| crystal | symmetry | functional | energy of the cheapest swap of two unlike atoms [eV] |
|---|---|---|---|
| Sr3Rh2Sn7 | Cmmm | r²SCAN | 1.31 |
| CaAg2SnSe4 | I-4 | r²SCAN | 0.16 |